First-principles data

At the r²SCAN level, RbLi₆B₂O₆F (Pnma) (evaluated at temperature T = 300 K) shows an ω at 50% κph accumulation of 78 1/cm and an ω at 90% κph accumulation of 271 1/cm.